Calculated properties

r²SCAN run on LiMg (space group P4/mmm, #123), on the lattice of LiBi finished: density of states within about 0.2 eV of the Fermi energy = 0.401 states/eV per atom, average band velocity magnitude at EF = 10.17 10⁵ m/s, elastic constant C11 = 33.50 GPa, elastic constant C12 = -0.41 GPa, elastic constant C13 = 12.47 GPa, elastic constant C33 = 9.75 GPa
PBEsol run on Cu3Au5 (space group I4/mmm, #139) finished: density of states within about 0.2 eV of the Fermi energy = 0.287 states/eV per atom
AM05 run on TiZn (space group R-3m, #166) finished: density of states within about 0.2 eV of the Fermi energy = 0.665 states/eV per atom, average band velocity magnitude at EF = 3.797 10⁵ m/s, relative energy E_rel vs. the CsCl-type polymorph = 154.3 meV per atom
PBEsol run on AuBiSe2 (space group P3m1, #156), at 8 GPa finished: density of states within about 0.2 eV of the Fermi energy = 0.701 states/eV per atom
r²SCAN run on PtNi3Ge2Si2 (space group Pm, #6), +3% uniaxial strain along [001] finished: density of states within about 0.2 eV of the Fermi energy = 0.314 states/eV per atom
LDA run on GeNbCSn (space group Pmm2, #25) finished: density of states within about 0.2 eV of the Fermi energy = 0.595 states/eV per atom, average band velocity magnitude at EF = 3.830 10⁵ m/s
PBE run on Hf2CSi (space group Pmmn, #59) finished: density of states within about 0.2 eV of the Fermi energy = 0.266 states/eV per atom
PBEsol run on Na2MnNiO4 (space group I-4m2, #119), -0.8% biaxial strain in the (100) plane finished: density of states within about 0.2 eV of the Fermi energy = 0.266 states/eV per atom, degree of spin polarisation around EF = 24.58 %, maximum local spin moment = 3.270 μB, E_strain = 1.148 meV per atom, mean in-plane stress σ∥ (positive = tensile) = -2.087 GPa
LDA run on SrHg2As2 (space group P-3m1, #164) finished: density of states within about 0.2 eV of the Fermi energy = 0.068 states/eV per atom
PBE+SOC run on TiTa (space group Cmmm, #65), on the lattice of TiMo finished: density of states within about 0.2 eV of the Fermi energy = 1.471 states/eV per atom, average band velocity magnitude at EF = 3.776 10⁵ m/s
r²SCAN run on TiTaFe2 (space group Fm-3m, #225) (remark: doubtful) finished: density of states within about 0.2 eV of the Fermi energy = 0.576 states/eV per atom, average band velocity magnitude at EF = 4.141 10⁵ m/s, degree of spin polarisation around EF = 47.57 %, Voigt–Reuss–Hill shear modulus = 91.56 GPa, VRH Young's modulus = 232.7 GPa, elastic constant C11 = 311.5 GPa
PBEsol run on CuSn2 (space group Amm2, #38), at 1.5 GPa finished: density of states within about 0.2 eV of the Fermi energy = 0.426 states/eV per atom
rev-vdW-DF2 run on hcp Pd (space group P63/mmc) (remark: doubtful: the average over energy may be far from the value at the Fermi level itself, and can even change the other way) finished: density of states within about 0.2 eV of the Fermi energy = 2.341 states/eV per atom
revPBE+D3(BJ) run on Pb4C3Ge (space group P-4m2), -3% biaxial strain in the (001) plane (remark: doubtful) finished: density of states within about 0.2 eV of the Fermi energy = 0.181 states/eV per atom, E_strain = 11.10 meV per atom
WC run on LiIn3 (space group Pm-3m) (remark: doubtful) finished: density of states within about 0.2 eV of the Fermi energy = 0.451 states/eV per atom, average band velocity magnitude at EF = 10.52 10⁵ m/s
PBE run on Sr3Hg3As2P (space group P-6, #174) finished: density of states within about 0.2 eV of the Fermi energy = 0.380 states/eV per atom
r²SCAN run on CeCdCuO4 (space group I4mm, #107) finished: density of states within about 0.2 eV of the Fermi energy = 0.119 states/eV per atom
rVV10 run on CuI2 (space group P4_2/nmc, #137) finished: density of states within about 0.2 eV of the Fermi energy = 1.098 states/eV per atom, Voigt–Reuss–Hill shear modulus = 6.99 GPa, VRH Young's modulus = 19.03 GPa, elastic constant C11 = 38.03 GPa, elastic constant C12 = 17.44 GPa, elastic constant C13 = 18.66 GPa
rSCAN run on InAlBi2 (space group P3m1) (remark: doubtful) finished: density of states within about 0.2 eV of the Fermi energy = 0.020 states/eV per atom
AM05 run on L10 PtNi (space group P4/mmm, #123), at 16 GPa finished: density of states within about 0.2 eV of the Fermi energy = 1.756 states/eV per atom
LDA run on AlBNAs (space group Pmm2, #25), on the lattice of GaBNAs finished: density of states within about 0.2 eV of the Fermi energy = 0.313 states/eV per atom, average band velocity magnitude at EF = 5.706 10⁵ m/s
PBE+D3(BJ) run on Au5Sb (space group R32, #155), +0.8% biaxial strain in the (0001) plane (remark: doubtful) finished: density of states within about 0.2 eV of the Fermi energy = 0.259 states/eV per atom
r²SCAN run on ordered Sn0.5Ge0.5 (space group R-3m, #166), -3% biaxial strain in the (11-20) plane finished: density of states within about 0.2 eV of the Fermi energy = 0.148 states/eV per atom, E_strain = 17.75 meV per atom, mean in-plane stress σ∥ (positive = tensile) = -3.200 GPa
BLYP run on Ti2AlN (space group P63/mmc), -3% biaxial strain in the (0001) plane, other dimensions held finished: density of states within about 0.2 eV of the Fermi energy = 0.446 states/eV per atom
r²SCAN run on MnIr2Au (space group Pmm2, #25), on the lattice of MnCo2Au finished: density of states within about 0.2 eV of the Fermi energy = 0.697 states/eV per atom, average band velocity magnitude at EF = 2.769 10⁵ m/s, degree of spin polarisation around EF = -6.45 %, maximum local spin moment = 3.533 μB
AM05+U run on SnZnO2 (space group P3m1, #156), at 12 GPa finished: density of states within about 0.2 eV of the Fermi energy = 0.174 states/eV per atom, average band velocity magnitude at EF = 4.461 10⁵ m/s
PBE run on Ga2Al2N3As (space group Pm), +2% uniaxial strain along [100] finished: density of states within about 0.2 eV of the Fermi energy = 0.068 states/eV per atom
PBE+D3(BJ) run on Cu2CdSiO4 (space group P-3m1, #164) finished: density of states within about 0.2 eV of the Fermi energy = 0.445 states/eV per atom
revPBE run on ordered InP0.5Sb0.5 (space group P4/mmm, #123) finished: density of states within about 0.2 eV of the Fermi energy = 0.574 states/eV per atom, average band velocity magnitude at EF = 7.313 10⁵ m/s
LDA run on ZrTaNbN3 (space group Imm2, #44) finished: density of states within about 0.2 eV of the Fermi energy = 0.383 states/eV per atom
WC run on TaAs (space group F-43m, #216) finished: density of states within about 0.2 eV of the Fermi energy = 1.102 states/eV per atom, average band velocity magnitude at EF = 2.938 10⁵ m/s, relative energy vs. the I41md polymorph = 1176 meV per atom
PBE run on AgCu3Au2Sn2 (space group Amm2) finished: density of states within about 0.2 eV of the Fermi energy = 0.270 states/eV per atom